Calculated properties

We ran r²SCAN on a near-interfacial (V_O + N) defect in the a-Al2O3/bixbyite In2O3(001) heterostructure (depth into In2O3 (bixbyite) from interface 1: 7.3 Å) (remark: one site in one model; a metastable level in HSE06; the same calculation in HSE06 missed its lab check) and found that its ε(+2/+1) above EV of bixbyite In2O3 is 0.93 eV and its ε(+1/0) above EV of bixbyite In2O3 is 0.52 eV.